DFT results

Task: estimate the MACE-MPA-0 (machine-learned potential) result for PbCuRhTi [F-43m] (remark: doubtful: the cell is unstable against strain in DFT).
Answer: elastic constant C11 132.2 GPa, elastic constant C12 139.7 GPa and elastic constant C44 35.26 GPa

Q: What does DFT-PBEsol give for ordered In<sub>0.6</sub>Ga<sub>0.4</sub>Bi [R3m] (remark: without LO-TO splitting)?
A: The top optical phonon is 174 cm-1.